{"compound": "tetragonal ScZn2Ga", "space_group": "P4/mmm, no. 123", "method": "r2SCAN meta-GGA", "interband contribution to ε_2 at 0.5 eV": 33, "interband contribution to ε_2 at 0.75 eV": 23, "interband contribution to ε_2 at 1 eV": 22, "interband contribution to ε_2 at 1.25 eV": 21, "interband contribution to ε_2 at 1.5 eV": 17, "interband contribution to ε_2 at 2 eV": 19}
{"compound": "rhombohedral TaNi4Ga3", "space_group": "R-3m, no. 166", "method": "r2SCAN meta-GGA", "interband contribution to ε_2 at 0.5 eV": 46, "interband contribution to ε_2 at 0.75 eV": 36, "interband contribution to ε_2 at 1 eV": 22, "interband contribution to ε_2 at 1.25 eV": 19, "interband contribution to ε_2 at 1.5 eV": 20, "interband contribution to ε_2 at 2 eV": 17}